First-principles data

1. cyclo[C(CHCH₂)CHCHCHCHCH]* + O* → cyclo[C(CHCH)CHCHCHCHCH]* + OH* on Ru(101̄1): harmonic transition-state theory on RPBE//rev-vdW-DF2 log10 of the forward rate constant in s⁻¹ (200 °C, per site at unit coverages) -1.6, log10 of the forward rate constant in s⁻¹ (300 °C, per site at unit coverages) 1.0, log10 of the forward rate constant in s⁻¹ (400 °C, per site at unit coverages) 2.9, log10 of the backward rate constant in s⁻¹ (300 °C, per site at unit coverages) 4.5
2. H–N bond cleavage in adsorbed NH on Mo(110), leaving H* and N*: harmonic transition-state theory on RPBE//rev-vdW-DF2 log10 of the forward rate constant in s⁻¹ (200 °C) 2.4, log10 of the forward rate constant in s⁻¹ (300 °C) 4.3, log10 of the forward rate constant in s⁻¹ (400 °C) 5.7, log10 of the backward rate constant in s⁻¹ (300 °C, per site at unit coverages) 1.6